DFT-r2SCAN gives an O atom (bonded to 3 In; 2.97 Å from the defect) at an O vacancy (charge +2; the missing O was bonded to 4 In; nearest metals In at 2.3 Å, In at 2.5 Å, In at 2.5 Å, In at 2.6 Å and In at 3.1 Å) in amorphous-phase In2O3 (remark: not checked against measurements; a learned potential made the glass; without the cell's charged background, about 0.2 eV higher per unit of positive charge; with the core hole its sign may differ) an initial-state O 1s core-level shift (CLS) from the mean O binding energy in the defect-free film of -0.32 eV and an O 1s binding energy shift in the initial-state approximation, relative to the same atom without the defect of 0.38 eV.
DFT-r2SCAN predicts that an O atom (bonded to 1 In, 1 Ga and 1 Zn; 3.65 Å from the defect) at an O vacancy (charge +2; the missing O was bonded to 1 Ga and 2 Zn; nearest metals Zn at 2.3 Å, Ga at 2.3 Å, Ga at 3.0 Å, Zn at 3.2 Å and Ga at 3.8 Å) in amorphous InGaZnO4 with a low mass density of 5.53 g cm⁻³ (remark: not checked against measurements; a learned potential made the glass; includes a lasting rearrangement of the glass; without the cell's charged background, about 0.2 eV higher per unit of positive charge; with the core hole its sign may differ) has an initial-state O 1s core-level shift (CLS) from the mean O binding energy in the defect-free film of -0.29 eV and an O 1s binding energy shift in the initial-state approximation, relative to the same atom without the defect of 0.25 eV.